DFT results

Gd2 O7 Os1 [Pmma, No. 51] | r2SCAN | total magnetic moment per atom 0.00 μ_B/atom
tetragonal LaOF [P4/nmm] | r2SCAN | calculated density 5.97 g/cm3 | formation energy ΔE_cp relative to the most competing phases -58 meV atom⁻¹ | crystal binding energy relative to isolated atoms 6.71 eV per atom [experiment: LaOF (CaF2 type, Fm-3m): density 6 g/cm³ (X-ray density from lattice constants, X-ray diffraction)]
CaMn2O4 [Pbcm] | r²SCAN+U | ΔE_f -2.47 eV per atom
SrPd2Zn2 [I4/mmm] | r²SCAN+rVV10 | atomic volume 19.1 Å³ per atom
Al3 Cu2 Zr1 [P6/mmm, No. 191] | r2SCAN | ΔE_f -0.33 eV per atom
Cl6 Po1 V1 [R3, No. 146] | r²SCAN+U | ΔE_f -1.13 eV per atom
Rh2InAl [P4/mmm] | r2SCAN | ΔE_f -0.82 eV per atom
Mg2P3I [C2/c] | r²SCANh | total magnetic moment per atom 0.00 μ_B/atom
Cs1 Te2 Ti1 [R-3m, No. 166], no spin | r2SCAN | atomic volume 32.8 Å³ per atom
FeNbO4 (iron orthoniobate) [C2/m, No. 12] | r²SCAN+U | B_0 177 GPa
O6 Ru2 Sr1 [C2/m, No. 12] | r2SCAN | ΔE_f -1.56 eV per atom
VSbO4 [I41md] | r²SCAN+U | calculated density 5.94 g/cm3 [experiment: VSbO4 (P42/mnm): density 5980 kg/m³]
Pd3 Sb4 Sc4 [P-43m, No. 215] | PBE | calculated density 6.58 g/cm3 | formation energy ΔE_cp relative to the most competing phases 45 meV atom⁻¹ | crystal binding energy relative to isolated atoms 4.46 eV per atom | DOS at E_F 0.13 per eV per atom
Ba1 I6 K1 La1 [P-31c, No. 163] | HSE06 | theoretical E_gap 4.41 eV
Cl2 I4 Rb2 Sn1 [I4/mmm, No. 139] | r2SCAN | calculated density 4.03 g/cm3 | formation energy ΔE_cp relative to the most competing phases 18 meV atom⁻¹ | crystal binding energy relative to isolated atoms 2.62 eV per atom
TlPbVO4 [Ama2] | r2SCAN | ΔE_f -1.92 eV per atom